First-principles data

| Crystal | Symmetry | Case | Theory | Remark | Result |
|---|---|---|---|---|---|
| NiPPd | P$\bar{6}$2m | - | DFT-r2SCAN | - | density of states within about 0.2 eV of the Fermi level 0.587 states/eV per atom |
| F$_{6}$K$_{2}$S | Fm$\bar{3}$m | - | PET-MAD-S 1.6 (machine-learned potential) | - | lowest optical phonon at the zone centre (negative if imaginary) 72.20 cm⁻¹ |
| InNiRuSc | F$\bar{4}$3m | - | MACE-MPA-0 (machine-learned potential) | - | formation energy -0.4 eV per atom |
| Co$_{2}$Ga$_{3}$Mn | P4/mmm | (110) biaxial strain, ε = -3.6% | r²SCAN+rVV10 | - | density of states within about 0.2 eV of the Fermi level 0.351 states/eV per atom; spin polarisation near the Fermi level -11.47 %; largest spin moment on one atom 2.975 μB; energy relative to the unstrained cell 29.98 meV/atom; mean in-plane stress, positive in tension -11.85 GPa |
| TaWNb2C4 | Pmm2 | - | rev-vdW-DF2 | - | density of states within about 0.2 eV of the Fermi level 0.663 states/eV per atom |
| Ag$_{5}$Sn | R32 | - | DFT-r2SCAN | without LO-TO splitting | highest zone-center phonon 156 cm⁻¹ |
| WC-type NNb | - | at 2.5 GPa | MN12-SX | - | density of states within about 0.2 eV of the Fermi level 0.024 states/eV per atom |
| Cd$_{5}$MgTe$_{6}$ | C222 | - | mTASK | - | calculated band gap 2.4 eV |